DFT results

compound & symmetry & case & method & conduction band minimum below the vacuum level [eV] \\
\hline
GaAlP$_2$ & P-4m2 & (100) face, 13.6 Å film & HSE06@PBE & 4.19 \\
Pb$_2$SSe & P3m1 & (11-20) face, 5.0 Å film & HSE06@PBE & 2.55 \\
zabuyelite (Li$_2$CO$_3$) & C2/c & (001) face, 8.4 Å film & r²SCAN & 0.61 \\
SrSO$_3$ & P2$_1$/m & (010) face, 10.5 Å film & HSE06@PBE & 1.38 \\